Crystal, Space group, System, Theory, Remark, Result
Al3 Ge1 In3 Sc3 Sn2, P-1, -, r²SCAN, -, density of states within about 0.4 eV of the Fermi level 0.403 states/eV per atom; highest zone-centre vibration of the computed cell 249.7 cm⁻¹; energy of mixing from ScInSnAl and ScInGeAl in the Pmmm structure 5.084 meV/atom
ZrHfTiO, Immm, -, LDA, -, density of states within about 0.4 eV of the Fermi level 0.591 states/eV per atom
TiAg, P-6m2, 1 + 1 superlattice, rMS-RPBEl, -, density of states within about 0.4 eV of the Fermi level 1.214 states/eV per atom
C3 Si4 Sn3, Cm, -, AM05, -, density of states within about 0.4 eV of the Fermi level 0.187 states/eV per atom
Co2NiSi3P6, C2, -2.4% biaxial strain in the (010) plane, PBEsol, -, "density of states within about 0.4 eV of the Fermi level 0.466 states/eV per atom; energy relative to the unstrained cell 7.655 meV/atom; mean in-plane stress, positive in tension -3.096 GPa"
N2 Ti1 V1, C2/m, -, r2SCAN+rVV10, "doubtful: a missing or small moment may come from starting with too little spin, or none", density of states within about 0.4 eV of the Fermi level 0.558 states/eV per atom
paramontroseite vanadium dioxide, -, -, LDA, -, density of states within about 0.4 eV of the Fermi level 0.536 states/eV per atom; spin polarisation near the Fermi level 84.06 %; largest spin moment on one atom 1.119 μB
SnPb3O8, Pm, -, OFR2, -, density of states within about 0.4 eV of the Fermi level 0.493 states/eV per atom
tin telluride, P6_3/mmc, -, r²SCAN, -, density of states within about 0.4 eV of the Fermi level 0.199 states/eV per atom; highest zone-centre vibration of the computed cell 133.9 cm⁻¹
Fe5 Zr1, F-43m, -, r2SCAN+rVV10, -, density of states within about 0.4 eV of the Fermi level 0.396 states/eV per atom; spin polarisation near the Fermi level -24.64 %; largest spin moment on one atom 3.057 μB
Ag2In, C2/c, -, MS0, -, density of states within about 0.4 eV of the Fermi level 0.268 states/eV per atom
Ni5Sn, Cmmm, -, r²SCAN, -, density of states within about 0.4 eV of the Fermi level 0.939 states/eV per atom; spin polarisation near the Fermi level -53.27 %; largest spin moment on one atom 0.545 μB
Pd1 S4 Se2 Ta2, C2/m, -, HSE06+D3(BJ), -, density of states within about 0.4 eV of the Fermi level 0.106 states/eV per atom
scandium trialuminide, R-3m, -, LDA, -, density of states within about 0.4 eV of the Fermi level 0.345 states/eV per atom
Co4 Ni2 Pt3, C2/m, -, PBEsol, -, density of states within about 0.4 eV of the Fermi level 1.050 states/eV per atom; spin polarisation near the Fermi level -59.93 %; shear modulus (Hill average) 117.6 GPa; Young's modulus (Hill average) 304.6 GPa; highest zone-centre vibration of the computed cell 291.7 cm⁻¹; largest spin moment on one atom 1.853 μB
C1 N5 Ta5 W1, P3m1, -, r2SCAN+SOC, -, density of states within about 0.4 eV of the Fermi level 0.220 states/eV per atom
Mg2InSc3Cu6, Immm, -, optB88-vdW, -, density of states within about 0.4 eV of the Fermi level 0.578 states/eV per atom
Cu1 P1 S1, Pnma, -, r²SCAN, -, density of states within about 0.4 eV of the Fermi level 0.079 states/eV per atom
Ba2Au4AlGaGe2, C222, -, rev-vdW-DF2, -, density of states within about 0.4 eV of the Fermi level 0.476 states/eV per atom; energy of mixing from BaAu2GaGe and BaAu2AlGe in the I-4m2 structure -1.720 meV/atom
C2 Fe1 La1 Mo1, I-4m2, -, LDA, -, density of states within about 0.4 eV of the Fermi level 0.676 states/eV per atom
Ag1 Al8 Cu1 W2, P312, -, LDA, -, density of states within about 0.4 eV of the Fermi level 0.488 states/eV per atom
Ag1 Cd1 Pt3, P2/m, -, vdW-DF3-opt2, -, density of states within about 0.4 eV of the Fermi level 0.600 states/eV per atom; energy of mixing from Pt3Ag2 and Pt3Cd2 in the R-3m structure -38.42 meV/atom
Ag4 Pd2 Pt3, Fmm2, -, LDA, -, density of states within about 0.4 eV of the Fermi level 0.809 states/eV per atom
Ag3 Au2 La4 Zn3, Fmm2, -, PBEsol, -, density of states within about 0.4 eV of the Fermi level 0.721 states/eV per atom; highest zone-centre vibration of the computed cell 176.8 cm⁻¹
Lu1 S4 V1, C2/c, -, r²SCAN, -, density of states within about 0.4 eV of the Fermi level 0.223 states/eV per atom
Ir4PdAuZn6, I4/mmm, +2% uniaxial strain along [001], vdW-DF3-opt2, -, "density of states within about 0.4 eV of the Fermi level 0.484 states/eV per atom; energy relative to the unstrained cell 1.826 meV/atom; uniaxial stress, positive in tension 2.174 GPa"
Au3SF2, Immm, -, r²SCAN, -, density of states within about 0.4 eV of the Fermi level 0.205 states/eV per atom; highest zone-centre vibration of the computed cell 352.9 cm⁻¹
Ir1 Ru1 Sc2, P4/mmm, -, LDA, -, density of states within about 0.4 eV of the Fermi level 0.548 states/eV per atom
Au2 La1 Pd3, P6/mmm, -, r²SCAN, -, density of states within about 0.4 eV of the Fermi level 0.399 states/eV per atom; highest zone-centre vibration of the computed cell 234.2 cm⁻¹
Cd2 In1 Sr1 Zn1, C2, -, LDA, -, density of states within about 0.4 eV of the Fermi level 0.477 states/eV per atom
Ag3 O1, P-31m, -, MS-B86bl, -, density of states within about 0.4 eV of the Fermi level 0.205 states/eV per atom
Ge4 Mg3 Zn5, P-43m, -, r2SCAN-L, -, density of states within about 0.4 eV of the Fermi level 0.135 states/eV per atom